First-principles data

Task: estimate the GGA-PBEsol result for orthorhombic LuAlC (space group Cmcm, orthorhombic).
Answer: energy of formation -0.49 eV per atom

Task: estimate the HSE result for tetragonal Ti5Pt4Au (space group P4/mmm, tetragonal).
Answer: energy of formation -0.85 eV per atom

Q: What does GGA-PBEsol give for tetragonal NdAgIn3 (space group I4mm, tetragonal)?
A: The energy of formation is -0.33 eV per atom.

Q: What does DFT-LDA give for SbCl5 (space group P63/mmc)?
A: The energy of formation is -0.80 eV per atom.

Q: What does r²SCAN give for hexagonal Zn3PdGa3Sn2 (space group P-62m, hexagonal) (remark: doubtful: it relaxed to a cell whose proportions differ from the given one's by over 8%)?
A: The energy of formation is 0.00 eV per atom.

Task: estimate the GGA-PBEsol result for ZrTa3O6 (space group R-3).
Answer: energy of formation -2.73 eV per atom

Task: estimate the HSE result for CsRbPdSe2 (space group C2/m) (C2/m order with 43% unlike pairs).
Answer: energy of formation -1.04 eV per atom

Q: What does GGA-PBEsol give for triclinic GaAlSTeSe (space group P1, triclinic) (P1 configuration, 36% heteroatomic pairs)?
A: The energy of formation is -0.60 eV per atom.

Task: estimate the AM05 result for tetragonal BaHfPb2O6 (space group P4mm, tetragonal) (remark: doubtful: it includes the strain energy of another functional's geometry).
Answer: energy of formation -2.13 eV per atom

Q: What does r²SCAN give for orthorhombic Ni4InSn2Sb (space group Pmm2, orthorhombic)?
A: The energy of formation is -0.09 eV per atom.

Task: estimate the HSE06+D3(BJ) result for trigonal W3TiS7Te (space group P3m1, trigonal) (remark: doubtful: it includes the strain energy of another functional's geometry).
Answer: energy of formation -0.93 eV per atom

Q: What does GGA-PBEsol give for cubic MoCu3 (space group Pm-3n, cubic)?
A: The energy of formation is 0.56 eV per atom.